Simulation summary

When a Zn atom (bonded to 5 O at 1.96 to 2.31 Å) in amorphous InGaZnO4 (defect-free, quenched sample 1) is calculated with r2SCAN with semicore states (remark: such values missed their lab check; a learned potential made the glass), the ⁶⁷Zn quadrupole coupling C_Q (eQV_zz/h) is -24.3 MHz.
We ran HSE06 on r2SCAN geometries on a Zn atom (bonded to 5 O; 3.70 Å from the defect) at an O vacancy holding one H (charge +1; as H on metal; the missing O was bonded to 1 In and 2 Ga; nearest metals Ga at 1.9 Å, Ga at 1.9 Å, In at 2.7 Å, Zn at 3.4 Å and In at 3.5 Å) in a-In–Ga–Zn–O with cation ratio In:Ga:Zn = 1:3:2 (remark: such values missed their lab check; a learned potential made the glass) and found that its ⁶⁷Zn quadrupole coupling C_Q (eQV_zz/h) is -32.0 MHz.
When a Zn atom (bonded to 4 O; 3.52 Å from the defect) at an O vacancy holding one H (charge +1; as H on metal; the missing O was bonded to 2 In and 1 Zn; nearest metals Zn at 1.8 Å, In at 2.0 Å, In at 2.3 Å, In at 3.3 Å and Zn at 3.5 Å) in a-In–Ga–Zn–O with cation ratio In:Ga:Zn = 2:1:3 is calculated with HSE06 on r2SCAN geometries (remark: such values missed their lab check; a learned potential made the glass), the ⁶⁷Zn quadrupole coupling C_Q (eQV_zz/h) is 23.9 MHz.
We ran DFT (r2SCAN) on a Zn atom (bonded to 3 O; to 4 O without the defect; 2.00 Å from the defect) at an O vacancy (charge 0; the missing O was bonded to 4 Zn; nearest metals Zn at 1.7 Å, Zn at 1.8 Å, Zn at 2.0 Å, Zn at 2.1 Å and Zn at 2.8 Å) in amorphous In-Ga-Zn oxide (In:Ga:Zn = 1:1:4) (remark: such values missed their lab check; a learned potential made the glass) and found that its ⁶⁷Zn quadrupole coupling C_Q (eQV_zz/h) is 22.7 MHz and its η (EFG) is 0.51.
We ran HSE06 on r2SCAN geometries on a Zn atom (bonded to 3 O; to 4 O without the defect; 2.00 Å from the defect) at an O vacancy (charge 0; the missing O was bonded to 2 In and 3 Zn; nearest metals Zn at 2.0 Å, In at 2.0 Å, Zn at 2.1 Å, In at 2.2 Å and Zn at 2.5 Å) in indium zinc oxide (amorphous, 1 In per 2 Zn) (remark: such values missed their lab check; a learned potential made the glass; it may ionize in a larger cell) and found that its ⁶⁷Zn quadrupole coupling C_Q (eQV_zz/h) is 17.3 MHz.
When a Zn atom (bonded to 4 O at 1.92 to 2.03 Å) in indium zinc oxide (amorphous, 1 In per 3 Zn) (defect-free, melt-quenched sample 1) is calculated with LAK on r2SCAN geometries (remark: such values missed their lab check; a learned potential made the glass), the ⁶⁷Zn quadrupole coupling C_Q (eQV_zz/h) is -15.2 MHz.
We ran r2SCAN with semicore states on a Zn atom (bonded to 4 O at 1.89 to 2.05 Å) in a-In–Ga–Zn–O with cation ratio In:Ga:Zn = 1:3:6 (defect-free, melt-quenched sample 3) (remark: such values missed their lab check; a learned potential made the glass) and found that its ⁶⁷Zn quadrupole coupling C_Q (eQV_zz/h) is 15.3 MHz.
When a Zn atom (with a share of the trapped electrons; neighbours O at 1.94, 2.03 and 2.20 Å; nearest metal Ga at 2.57 Å; 1.75 Å from the defect) at an O vacancy (charge 0; the missing O was bonded to 2 Ga and 2 Zn; nearest metals Zn at 1.7 Å, Ga at 1.8 Å, Ga at 1.8 Å, Zn at 2.6 Å and Zn at 3.1 Å) in amorphous Ga-Zn oxide (Ga:Zn = 1:1) is calculated with DFT (r2SCAN) (remark: such values missed their lab check; a learned potential made the glass), the ⁶⁷Zn quadrupole coupling C_Q (eQV_zz/h) is 19.8 MHz and the η (EFG) is 0.79.
When a Zn atom (bonded to 4 O; 3.26 Å from the defect) at interstitial H (charge -1; as a hydroxyl; nearest metals In at 2.6 Å, Zn at 2.6 Å, In at 2.6 Å, In at 2.6 Å and Zn at 2.7 Å) in a-In–Ga–Zn–O with cation ratio In:Ga:Zn = 2:1:1 is calculated with HSE06 on r2SCAN geometries (remark: such values missed their lab check; a learned potential made the glass; it may ionize in a larger cell; metals trap two of the electrons, and in HSE06 such forms are almost never as stable as charge +1), the ⁶⁷Zn quadrupole coupling C_Q (eQV_zz/h) is -23.8 MHz.
We ran HSE06 on r2SCAN geometries on a Zn atom (neighbours O at 1.91, 1.94 and 2.04 Å; H at 1.68 Å; nearest metal Zn at 2.72 Å; 1.68 Å from the defect) at an O vacancy holding one H (charge +1; as H on metal; the missing O was bonded to 1 In, 1 Ga and 2 Zn; nearest metals Zn at 2.0 Å, Zn at 2.0 Å, In at 2.2 Å, Ga at 2.5 Å and Zn at 3.4 Å) in amorphous In-Ga-Zn oxide (In:Ga:Zn = 1:1:2) (remark: such values missed their lab check; a learned potential made the glass) and found that its ⁶⁷Zn quadrupole coupling C_Q (eQV_zz/h) is 20.3 MHz and its η (EFG) is 0.37.
We ran LAK on r2SCAN geometries on a Zn atom (bonded to 4 O; 3.49 Å from the defect) at an O vacancy holding two H (charge 0; as two H on metals; the missing O was bonded to 3 In; nearest metals In at 2.0 Å, In at 2.3 Å, In at 2.8 Å, Zn at 3.5 Å and Zn at 3.6 Å) in indium zinc oxide (amorphous, 1 In per 5 Zn) (remark: such values missed their lab check; a learned potential made the glass) and found that its ⁶⁷Zn quadrupole coupling C_Q (eQV_zz/h) is -17.1 MHz.
We ran DFT (r2SCAN) on a Zn atom (bonded to 5 O at 2.01 to 2.20 Å) in indium zinc oxide (amorphous, 2 In per 1 Zn) (defect-free, melt-quenched sample 2) (remark: such values missed their lab check; a learned potential made the glass) and found that its ⁶⁷Zn quadrupole coupling C_Q (eQV_zz/h) is -7.2 MHz and its η (EFG) is 0.58.
When a Zn atom (bonded to 4 O at 1.89 to 1.99 Å) in a-In–Ga–Zn–O with cation ratio In:Ga:Zn = 2:2:1 (defect-free, melt-quenched sample 6) is calculated with LAK on r2SCAN geometries (remark: such values missed their lab check; a learned potential made the glass; the sign means little, as η is near 1), the ⁶⁷Zn quadrupole coupling C_Q (eQV_zz/h) is 12.1 MHz.
When a Zn atom (bonded to 4 O; 3.87 Å from the defect) at an O vacancy holding two H (charge +2; as one H on metal and a hydroxyl; the missing O was bonded to 2 In and 1 Zn; nearest metals In at 2.0 Å, In at 2.1 Å, Zn at 2.3 Å, In at 3.2 Å and Zn at 3.3 Å) in amorphous In-Ga-Zn oxide (In:Ga:Zn = 5:1:3) is calculated with LAK on r2SCAN geometries (remark: such values missed their lab check; a learned potential made the glass), the ⁶⁷Zn quadrupole coupling C_Q (eQV_zz/h) is -30.5 MHz.
We ran LAK on r2SCAN geometries on a Zn atom (bonded to 4 O; 3.59 Å from the defect) at an O vacancy holding two H (charge +2; as one H on metal and a hydroxyl; the missing O was bonded to 1 Ga and 3 Zn; nearest metals Ga at 1.9 Å, Zn at 1.9 Å, Zn at 2.1 Å, Zn at 2.8 Å and Zn at 3.3 Å) in gallium zinc oxide (amorphous, 1 Ga per 2 Zn) (remark: such values missed their lab check; a learned potential made the glass) and found that its ⁶⁷Zn quadrupole coupling C_Q (eQV_zz/h) is 28.1 MHz.
We ran LAK on r2SCAN geometries on a Zn atom (bonded to 4 O; 3.92 Å from the defect) at interstitial H (charge +1; as a hydroxyl; nearest metals Zn at 2.3 Å, Zn at 2.5 Å, In at 2.6 Å, Zn at 2.9 Å and In at 2.9 Å) in indium zinc oxide (amorphous, 1 In per 1 Zn) (remark: such values missed their lab check; a learned potential made the glass) and found that its ⁶⁷Zn quadrupole coupling C_Q (eQV_zz/h) is 34.7 MHz.